Calculated properties

Crystal, Case, Functional, Remark, Result
hydroxyl-terminated beta-Ga2O3 (010) surface carrying 5.8 OH/nm² at terminal sites and 5.8 OH/nm² at bridging sites, -, HSE06 ΔSCF on r2SCAN+rVV10 geometries, "its lab check passed, but had no case like this; its calibration, in a metal, may not carry over", "Ga 2p3/2 core ionization energy at an interior site around 6 Å deep (from the vacuum level, calibrated to one experimental peak) 1122.66 eV"
C on the Si site at the coincidence interface between B20 CoSi(001) and N-terminated TiN(111), "Γ = 1/1.15 atoms/nm², 6:15 interface supercell, twisted by 0°, TiN lattice strained 1.5% and -2.4%", r²SCAN, "not checked against measurements; an idealized interface, with no sites tried inside the TiN; may not be fully relaxed; the host has moments that may be an artifact; the interface was relaxed in a higher electronic state; the solute relaxes over 1 Å off that site", "segregation energy at the most stable site, relative to a substitutional site in bulk CoSi (negative = favorable segregation) -2.10 eV"
wurtzite GaN with Gd on 8.33% of the cation sites, "(0001) film at +2% biaxial strain, one quasi-random Ga44Gd4N48 cell", r2SCAN+rVV10, not checked against measurements, longitudinal wave velocity along the c axis at constant electric displacement 7.21 km/s
isolated neutral Mg–Pt diatomic system, lowest unrestricted SCF solution located, scalar-relativistic ωB97M-V, unlike r2SCAN's, N↑ − N↓ at 0.5 Å separation 0.00